Q: What does ωB97M-V/SMD//B3LYP-D4 give for the second transition state in the aqueous cleavage of the Si-N bond of Si(OH)2F-NHSiH3 (a cluster model of silicon nitride) by HF with H3O⁺ (3 further explicit waters, etchant at 1 mol/L, its parts already together, associative path; at this point: Si-N breaks)?
A: The WBI of the Si–N bond to the leaving group is 0.12, the charge of the central Si in Knizia's intrinsic atomic orbital scheme is 2.03 e and the IAO partial charge of the leaving nitrogen atom is -1.00 e.

Task: estimate the ωB97X-D3(BJ) result for the transition state for the gas-phase addition reaction MoO2Br2 + CH4 → Mo(CH3O)(OH)Br2 (singlet PES).
Answer: imaginary frequency magnitude 732 1/cm, Mo–C distance for the extra bond between the two reactants 3.21 Å, MBO of the extra Mo–C bond between the two reactants 0.30 and net Hirshfeld charge on the first reactant moiety -0.16 e

Task: estimate the optB88-vdW//rev-vdW-DF2 result for AlH2(acac) adsorbed on Al-terminated θ-CuAl2(001) (acac: acetylacetonate) (remark: the same calculation in rev-vdW-DF2 missed its lab check; the surface itself rearranges).
Answer: ΔE_ads (negative for stable adsorption) -2.42 eV and formation energy w.r.t. Al(s) + CH4(g) + H2O(g) + H2(g) 1.47 eV

Task: estimate the r2SCAN+rVV10 result for HfCp2Me2 adsorbed on amorphous Si2N2O with 1.7 NH2, 3.4 OH and 3.4 NH per nm² (coverage 0.85 per nm², intact) (remark: one small patch, and a learned potential made the glass; the surface is metastable, as it has a lower form).
Answer: minimum non-bonding separation of adsorbate C from surface H 2.33 Å and largest Δr(Hf–C) upon adsorption 0.040 Å

Task: estimate the ωB97M-V//ωB97X-D3(BJ) result for the appearance of O⁺ from gaseous FeO2 under electron impact (co-products: FeO + 2 e⁻) (remark: not checked against measurements; unsure, as CCSD(T) disagrees; a ground state's spin is unsure).
Answer: thermochemical threshold at 0 K 17.40 eV

Q: What does r2SCAN+rVV10 give for ZrCl4/AlN(10-10), clean surface (molecularly adsorbed at 1.08 per nm²)?
A: The net Bader charge of the adsorbate is -0.78 e and the adsorption-induced vacuum level shift is 0.26 eV.

Task: estimate the harmonic transition-state theory on RPBE//rev-vdW-DF2 result for the reaction cyclo[C(CHC)CCCHCHCH]* → cyclo[C(CC)CCCHCHCH]* + H* on Mo(321).
Answer: lg(k_fwd/s⁻¹) at 200 °C 3.0, lg(k_fwd/s⁻¹) at 300 °C 4.8, lg(k_fwd/s⁻¹) at 400 °C 6.1 and log10 of the site-normalized backward rate constant in s⁻¹ at unit coverages, 300 °C 2.4

Q: What does r2SCAN+rVV10 give for the reaction C6H6N* + H2 → aniline + H* at a full inhibitor layer of aniline (bound by aniline + OH* → C6H6N* + H2O; 3.6 per nm²) on wurtzite CoO(0001) with 5.7 bridging OH per nm² (a model of native cobalt oxide) (1.40 nm² supercell) (remark: this method missed its lab check on layers' densities and losses; the reference surface relaxed to a lower form; the surface rearranged as it relaxed)?
A: The transition-state energy relative to the separated reactants is 0.41 eV, the reaction energy before product desorption, relative to the separated reactants is 0.03 eV, the net reaction energy with reactants and products at infinite separation is 1.06 eV and the desorption energy of the gaseous by-product is 1.03 eV.

Q: What does transition-state theory on optB88-vdW//r2SCAN+rVV10 give for the reaction AlMe2(OiPr) → AlMe(OiPr)* + Me* (AlMe2(OiPr) = isopropoxodimethylaluminium) at a full inhibitor layer of acetylacetone (enol) (bound by Hacac → C5H7O2* + ½ H2; 2.7 per nm²) on pristine W(110) (10 Pa gas pressure, 1.48 nm² cell) (remark: not checked against measurements; from a constrained structure, not a true saddle; the product can fall back, so it assumes a further step that takes 1 s; with estimated vibrations)?
A: The log10 of the site-normalised net rate (s⁻¹) at 150 °C, parallel reactions not considered is -18.5, the log10 of the site-normalised net rate (s⁻¹) at 250 °C, parallel reactions not considered is -18.0 and the log10 of the site-normalised net rate (s⁻¹) at 350 °C, parallel reactions not considered is -17.6.

Q: What does RPBE//rev-vdW-DF2 give for H2(ads) on IrSi(011) (b < a < c setting) with outermost Si layer (remark: the same calculation in rev-vdW-DF2 missed its lab check)?
A: The ΔE_ads (negative for stable adsorption) is 0.02 eV.

Q: What does ωB97M-V/C-PCM//B3LYP-D4 give for the aqueous GeH(GeH3)2–H + F⁻ reaction (Ge–H scission, cluster model of germanium) (extra explicit H2O: 6, etchant: 1 mol/L, pathway: direct, no adduct) (remark: this method missed its lab check; ωB97M-V's barriers for Ge and SiGe are far above those from measured etch rates)?
A: The ΔG‡ at 25 °C (maximum rise in G from the reactants or any prior minimum) is 167.4 kJ/mol and the log10 of the Eyring rate constant per bond (s⁻¹) at 25 °C and 1 M etchant is -16.5.

Task: estimate the r²SCAN result for an In atom (bonded to 6 O; 2.72 Å from the defect) at interstitial H (charge +1; as a hydroxyl; nearest metals In at 2.7 Å, Ga at 2.7 Å, In at 2.7 Å, In at 2.8 Å and In at 2.9 Å) in a-InGaZnO (In:Ga:Zn = 4:1:1) (remark: not checked against measurements; a learned potential made the glass; without the cell's charged background, about 0.2 eV higher per unit of positive charge; with the core hole its sign may differ).
Answer: ΔEB(In 1s, initial state) with respect to the pristine-film In average 0.52 eV and initial-state In 1s core-level binding energy shift relative to the same atom in the defect-free structure 0.23 eV

Q: What does GGA-PBEsol give for the surface step with line direction [3-31] on the (110) plane of MoSi2 (moly disilicide) (C11b structure, unreconstructed, one layer high, from the vicinal (2 1 -3) surface with terraces 3.4 Å wide, mean over the Si atoms with 6 neighbours within 3.13 Å)?
A: The outward displacement from the bulk position normal to the vicinal surface is -0.11 Å and the mean bond strain with respect to the bulk crystal is -1.1 %.

Task: estimate the optB88-vdW//rev-vdW-DF2 result for SiH2F2 adsorbed on Si-terminated NiSi2(111) (remark: the same calculation in rev-vdW-DF2 missed its lab check on binding energies).
Answer: harmonic Gibbs free energy of adsorption at 10 Pa and 200 °C 0.81 eV, harmonic Gibbs free energy of adsorption at 10 Pa and 300 °C 1.02 eV and harmonic Gibbs free energy of adsorption at 10 Pa and 400 °C 1.23 eV

Task: estimate the harmonic transition-state theory on RPBE//rev-vdW-DF2 result for the reaction SiBr3N(CH3)2* → SiBr2N(CH3)2* + Br* on Si-terminated TaSi2(10-12).
Answer: log10 of the site-normalized backward rate constant in s⁻¹ at unit coverages, 300 °C -4.0 and reactive sticking coefficient at 300 °C (log10) -16.7

Q: What does ωB97M-V/SMD//B3LYP-D4 give for the sixth intermediate in the aqueous cleavage of the Si-N bond of Si(NH2)3-N(CH3)SiH3 (a cluster model of SiCN) by acid hydrolysis with H3O⁺ (3 further explicit waters, etchant at 1 mol/L, associative path; at this point: adduct)?
A: The WBI of the Si–N bond to the leaving group is 0.39, the charge of the central Si in Knizia's intrinsic atomic orbital scheme is 1.72 e and the IAO partial charge of the leaving nitrogen atom is -0.77 e.